r²SCAN+rVV10//rev-vdW-DF2 gives CH3OH adsorbed on Mo(321) already carrying 3.0 (CH3)3CN adsorbates per square nanometre (supercell area of 1.67 nm²) (remark: the same calculation in rev-vdW-DF2 missed its lab check on clean surfaces; the layer has a lower arrangement that the search missed; the search may have missed a lower arrangement of the layer) an adsorption energy (negative values indicate binding) of -1.05 eV.
optB88-vdW//rev-vdW-DF2 predicts that H2/Ru(10-15) precovered with tmm at a density of 3.0 nm⁻² (1.35 nm² cell, tmm: trimethylenemethane) (remark: the same calculation in rev-vdW-DF2 missed its lab check on clean surfaces; the search may have missed a lower arrangement of the layer) has an adsorption energy (negative values indicate binding) of -0.28 eV.
r²SCAN+rVV10//rev-vdW-DF2 gives C2H2 on Ir(100) (remark: the same calculation in rev-vdW-DF2 missed its lab check) an adsorption energy (negative values indicate binding) of -4.03 eV and a ΔE_form (ref. CH4(g) and H2(g)) of 0.88 eV.